First-principles data

A Li-for-Ga substitution in cubic gallium phosphide (charge -1, spin 1/2, about C3v symmetry, nucleus: P with 3 Ga at 2.31 to 2.33 Å and 1 Li at 2.33 Å, 3.94 Å from the atom with the most spin, mean of 3 alike) was studied in HSE06 hybrid DFT (remark: the isotropic part lacks core polarization), where its A$_{iso}$(³¹P) equals 23.5 MHz and its axial hyperfine parameter b of phosphorus-31 (with A∥ = a + 2b) equals 13.1 MHz.